crystal, symmetry, theory, intensity reflection coefficient at 450 nm [%], intensity reflection coefficient at 550 nm [%], intensity reflection coefficient at 633 nm [%], intensity reflection coefficient at 650 nm [%]
Cu2AgSn, Fm-3m, DFT-r2SCAN, 62, 62, 54, 53
SrBiSb2, P4/mmm, r²SCAN+rVV10, 74, 77, 80, 80
BaCaRhIn2, P4/mmm, DFT-r2SCAN, 46, 46, 48, 47
Pd2Pt8Ga, C2/m, DFT-r2SCAN, 67, 72, 73, 73
Ba2SbS3, Immm, r²SCAN+rVV10, 18, 24, 28, 28
Zr3Zn4Ga2, C2/m, DFT-r2SCAN, 41, 48, 51, 51
Zr3Ge2, P4/mbm, DFT-r2SCAN, 44, 48, 48, 47
Sc2ZrAu4Zn2, Amm2, DFT-r2SCAN, 50, 57, 58, 58
NbAlB4, P6/mmm, DFT-r2SCAN, 51, 51, 54, 54
BaPd4SbAs2, P4/mmm, DFT-r2SCAN, 34, 47, 62, 63
NbNiRuPt, Pmmm, DFT-r2SCAN, 63, 65, 65, 65
Au4Ga2Bi3, C2/m, DFT-r2SCAN, 74, 74, 74, 74